Simulation summary

compound & system & method & remark & quadrupole coupling C_Q of ⁶⁷Zn [MHz] \\
\hline
amorphous In-Zn oxide (In:Zn = 1:3) & Zn atom (bonded to 4 O at 1.94 to 2.17 Å), defect-free, quenched sample 5 & HSE06 on r²SCAN geometries & such values missed their lab check; a learned potential made the glass & 26.8 \\
amorphous indium gallium zinc oxide with an atomic ratio of In:Ga:Zn = 1:3:6 & Zn atom (bonded to 4 O; 3.78 Å from the defect) at an O vacancy holding one H (charge -1; as H on metal; the missing O was bonded to 1 In, 1 Ga and 2 Zn; nearest metals Zn at 1.9 Å, Zn at 2.0 Å, Ga at 2.0 Å, In at 2.2 Å and Zn at 2.8 Å) & HSE06 on r²SCAN geometries & such values missed their lab check; a learned potential made the glass; it may ionize in a larger cell; metals trap two of the electrons, and in HSE06 such forms are almost never as stable as charge +1 & 22.5 \\